DFT (r2SCAN) gives tetragonal Bi1 Co1 Pt5 (P4/mmm, tetragonal) an average Bader volume of Co of 9.7 Å³, an average Bader volume of Pt of 18.0 Å³ and an average Bader volume of Bi of 21.2 Å³.
DFT (r2SCAN) predicts that monoclinic Co1 Pt2 Rh6 (C2/m, monoclinic) has an average Bader volume of Co of 9.9 Å³, an average Bader volume of Rh of 13.8 Å³ and an average Bader volume of Pt of 16.1 Å³.
r2SCAN+rVV10 gives rhombohedral Ca1 Cd3 I8 (R-3m, rhombohedral) an average Bader volume of Ca of 14.2 Å³, an average Bader volume of Cd of 18.8 Å³ and an average Bader volume of I of 46.5 Å³.
r2SCAN+U gives monoclinic Cr1 Gd1 O6 V1 (Cc, monoclinic) an average Bader volume of Gd of 14.8 Å³, an average Bader volume of Cr of 6.7 Å³, an average Bader volume of V of 6.2 Å³ and an average Bader volume of O of 13.0 Å³.
DFT (r2SCAN) predicts that Ca2Pd3Sn4 (Cmce) has an average Bader volume of Ca of 14.5 Å³, an average Bader volume of Pd of 22.5 Å³ and an average Bader volume of Sn of 25.2 Å³.
r2SCAN+rVV10 gives In2Te3 (C2/m) an average Bader volume of In of 23.5 Å³ and an average Bader volume of Te of 43.7 Å³.
DFT (r2SCAN) gives tetragonal Ga1 N1 Ti3 (P4/mbm, tetragonal) an average Bader volume of Ti of 11.1 Å³, an average Bader volume of Ga of 23.6 Å³ and an average Bader volume of N of 11.5 Å³.
DFT (r2SCAN) gives Ca2Pt2Al3 (C2/m) an average Bader volume of Ca of 14.3 Å³, an average Bader volume of Pt of 37.3 Å³ and an average Bader volume of Al of 12.7 Å³.
DFT (r2SCAN) predicts that La6Ni2Au (Immm) has an average Bader volume of La of 28.7 Å³, an average Bader volume of Ni of 22.9 Å³ and an average Bader volume of Au of 38.8 Å³.
DFT (r2SCAN) predicts that A15 V3Ga (Pm-3n, cubic) has an average Bader volume of V of 12.6 Å³ and an average Bader volume of Ga of 17.9 Å³.
DFT (r2SCAN) gives ScNi4Ag (F-43m) an average Bader volume of Sc of 10.1 Å³, an average Bader volume of Ni of 12.7 Å³ and an average Bader volume of Ag of 16.9 Å³.
r2SCAN+rVV10 gives trigonal Hg1 I6 Y2 (P-31m, trigonal) an average Bader volume of Y of 15.8 Å³, an average Bader volume of Hg of 43.6 Å³ and an average Bader volume of I of 51.4 Å³.
DFT (r2SCAN) gives monoclinic Mo1 Ni1 Ru1 (P21/m, monoclinic) an average Bader volume of Mo of 13.3 Å³, an average Bader volume of Ni of 11.3 Å³ and an average Bader volume of Ru of 14.9 Å³.
DFT (r2SCAN) gives tetragonal Ge1 Ir1 Sc1 (P4/nmm, tetragonal) an average Bader volume of Sc of 11.6 Å³, an average Bader volume of Ir of 19.4 Å³ and an average Bader volume of Ge of 21.8 Å³.
DFT (r2SCAN) predicts that Ho5In3 (I4/mcm) has an average Bader volume of Ho of 21.2 Å³ and an average Bader volume of In of 37.9 Å³.
DFT (r2SCAN) predicts that monoclinic Cu2 In1 S3 (Cc, monoclinic) has an average Bader volume of Cu of 13.5 Å³, an average Bader volume of In of 18.4 Å³ and an average Bader volume of S of 24.5 Å³.
DFT (r2SCAN) gives CaAg4In2 (R-3m) an average Bader volume of Ca of 15.4 Å³, an average Bader volume of Ag of 20.9 Å³ and an average Bader volume of In of 27.0 Å³.
r2SCAN+U predicts that monoclinic RbVF4·2H2O (C2/c, monoclinic) has an average Bader volume of Rb of 26.3 Å³, an average Bader volume of V of 7.9 Å³, an average Bader volume of O of 17.4 Å³, an average Bader volume of H of 1.5 Å³ and an average Bader volume of F of 16.2 Å³.
DFT (r2SCAN) gives Bi3O4Cl (C2/c) an average Bader volume of Bi of 20.9 Å³, an average Bader volume of O of 14.8 Å³ and an average Bader volume of Cl of 31.0 Å³.
r2SCAN+rVV10 gives trigonal Br6 K1 Pb1 Y1 (P-31c, trigonal) an average Bader volume of K of 22.3 Å³, an average Bader volume of Pb of 25.3 Å³, an average Bader volume of Y of 14.8 Å³ and an average Bader volume of Br of 43.1 Å³.
DFT (r2SCAN) gives tetragonal Mg5 Ni4 Sc9 (P4/mmm, tetragonal) an average Bader volume of Sc of 14.4 Å³, an average Bader volume of Mg of 20.6 Å³ and an average Bader volume of Ni of 31.9 Å³.
r2SCAN+rVV10 gives monoclinic C15H14FNO4 (Pc, monoclinic) an average Bader volume of C of 8.7 Å³, an average Bader volume of H of 6.2 Å³, an average Bader volume of O of 17.2 Å³, an average Bader volume of N of 10.8 Å³ and an average Bader volume of F of 14.0 Å³.
r2SCAN+rVV10 gives BaCaIrGa (R3m) an average Bader volume of Ba of 38.8 Å³, an average Bader volume of Ca of 30.4 Å³, an average Bader volume of Ir of 37.2 Å³ and an average Bader volume of Ga of 21.4 Å³.
r2SCAN+rVV10 predicts that tetragonal Ba2 Ge1 S10 Sb4 (P42/mbc, tetragonal) has an average Bader volume of Ba of 26.4 Å³, an average Bader volume of Ge of 12.1 Å³, an average Bader volume of Sb of 22.4 Å³ and an average Bader volume of S of 28.6 Å³.